Calculated properties

[PBEsol on HSE06 geometries] α-Al2O3 (R-3c), interstitial W, charge +1, spin 1/2, about Ci symmetry, nucleus: Al with 6 O at 1.83 to 2.01 Å, 2.86 Å from the atom with the most spin, mean of 2 alike (remark: the sign means little, as η is near 1): ²⁷Al nuclear quadrupole coupling constant (NQCC) = -2.85 MHz
[HSE06] wurtzite AlN, N_{i}, charge +1, spin 1, about Cs symmetry, nucleus: Al with 4 N at 1.90 to 1.91 Å, 2.77 Å from the atom with the most spin: ²⁷Al nuclear quadrupole coupling constant (NQCC) = 1.10 MHz, electric field gradient asymmetry parameter = 0.83, spin-up minus spin-down electron count in the atom's Voronoi cell = 0.003 electrons, Ns↑ − Ns↓ in the atom's PAW sphere = -0.001 electrons, integrated p spin density inside the atomic PAW sphere = -0.001 electrons, d-projected spin magnetization within the atom's PAW sphere = 0.001 electrons